First-principles data

1. SbAsTe₃ in Pnma, 2D form, layer count 3: r2SCAN+D3(BJ) ionization potential 4.9 eV
2. Co₂Ni₃ in I4/mmm: SevenNet-l3i5 (machine-learned potential) formation energy 0.0 eV/atom
3. Zn₃V₂O₈ (trizinc divanadate) in R3̄m: SOGGA11 hole mass (harmonic mean over directions) 1.649 m_e
4. BaAuSn in P63/mmc, Pb substituting for Sn, 1 in 8: DFT (PBEsol) density of states within about 0.4 eV of the Fermi level 0.813 states/eV per atom
5. Sr₂Au₂Bi in Cmmm: PET-OMat-S (machine-learned potential) (remark: without LO-TO splitting) highest zone-center phonon 125 cm-1
6. Ir₂Cu₃(101̄1) slab in R3̄m, 4.6 Å thin film: DFT (r2SCAN) mean distance to the nearest neighbour 2.452 Å, distance between the film's outermost nuclei 4.106 Å, shortest distance between two atoms 2.427 Å
7. Ti₂NAs(112̄0) slab in R3m, 4.7 Å thin film: hybrid DFT (HSE06) calculated band gap 0.2 eV
8. CdAs4 in P21/c: BEEF-vdW volume 26 Å³/atom
9. Ti₂Co₂Cu in P4/mbm: PET-OMat-S (machine-learned potential) bulk modulus 153 GPa
10. Ca₃Mg₄ in P6₃/m: MACE-MPA-0 (machine-learned potential) volume 30 Å³/atom
11. MgRhIn₂ in Cmcm: hybrid DFT (HSE06) density of states within about 0.2 eV of the Fermi level 0.291 states/eV per atom
12. Ru₂CoAl₃ in P3̄m1: hybrid DFT (HSE06) (remark: doubtful: it includes the strain energy of another functional's geometry) formation energy -0.7 eV/atom